DFT results

Formula	Symmetry	Case	Method	Remark	Result
CrNbS2O10	#75	uniaxial [100] strain of +3%, laterally clamped	DFT (PBEsol)	doubtful	DOS within ~0.4 eV of EF 0.268 states/eV per atom; DOS spin polarization near EF 50.46 %
Ge2Sb2S5	#164	-	rev-vdW-DF2	-	mh* (harmonic average over directions) 0.362 m₀
barium magnesium iron hydride BaMgFeH6	#216	-	DFT (PBEsol)	-	static k value 79.2
indium gallium aluminum nitride In2GaAlN4	#156	3 GPa	RPBE	-	calculated minimum vertical band gap 0.663 eV
InGa2AlSb4	Pmm2	-1.5% biaxial strain in the (100) plane	DFT (PBEsol)	-	calculated minimum vertical band gap 0.180 eV
CdCoO2	Pmmm	at 4.5 GPa	DFT (PBEsol)	-	magnetization M 0.00 Bohr magnetons per atom
TiSi3O8	#12	-	DFT (PBE)	-	average nearest-neighbor distance at the 6-coordinate Si site 1.812 Å
TaW3Mo3 intermetallic	#8	(001) biaxial strain, ε = +0.5%	SevenNet-0 (machine-learned potential)	-	strain energy Es 0.607 meV atom⁻¹; mean in-plane normal stress in the tension-positive convention 1.202 GPa